DFT results

Task: estimate the PET-MAD-S 1.6 (machine-learned potential) result for Hf at the vanadium position (Hf_V) in Ta2VRu5 (Pbam) (1/4 substitution).
Answer: substitution energy -0.36 eV

Q: What does HSE06 give for Ta substituting for Ga (2-fold site) in FeGa3 (P42/mnm) (1 in 24) (remark: doubtful: it includes the strain energy of another functional's geometry)?
A: The substitution energy is 1.68 eV.

Task: estimate the LDA result for Hf at the vanadium position (Hf_V) in VW2B2 (P4/mbm) (1/6 substitution) (remark: doubtful: it includes the strain energy of another functional's geometry).
Answer: substitution energy 1.18 eV

Q: What does MS-B86bl give for Au at the Ir position (Au_Ir) in Y5Ir3 (P63/mcm) (1/12 substitution) (remark: doubtful: it includes the strain energy of another functional's geometry)?
A: The substitution energy is -0.21 eV.

Task: estimate the PBEsol result for Hf at the Ti position (Hf_Ti) in Ti2NbAl9 (I4/mmm) (1/8 substitution) (remark: doubtful: it relaxed to a cell whose proportions differ from the given one's by over 8%).
Answer: substitution energy 0.10 eV

Task: estimate the PBEsol result for Zr at the Ta position (Zr_Ta) (site 1 of 3) in Ta5In (C2/m) (1/20 substitution).
Answer: substitution energy -0.22 eV

Task: estimate the HSE06 result for Ba substituting for Sr (4-fold site) in Sr9CaSi6 (C2/m) (1 in 18).
Answer: substitution energy 0.34 eV

Task: estimate the HSE06 result for H substituting for O (site 1 of 2) in SrZnO2 (Pna21) (1 in 16) (remark: doubtful: it includes the strain energy of another functional's geometry).
Answer: substitution energy 5.14 eV

Task: estimate the r2SCAN result for Sn substituting for As in Zn2Si2P3As (C2) (1 in 4).
Answer: substitution energy 2.08 eV

Q: What does HSE06 give for Na at the Zr position (Na_Zr) in ZrTa3Nb4 (P4/mmm) (1/4 substitution) (remark: doubtful: it includes the strain energy of another functional's geometry)?
A: The substitution energy is 2.64 eV.

Task: estimate the PBEsol result for Ag at the Pd position (Ag_Pd) (13-fold site) in Pd3Ge (I4/mcm) (1/24 substitution).
Answer: substitution energy 0.70 eV

Task: estimate the OFR2 result for a substitutional Pd atom (Pd_Ag) in 2H-Ag (1/36 substitution) (remark: doubtful: it includes the strain energy of another functional's geometry).
Answer: substitution energy -0.13 eV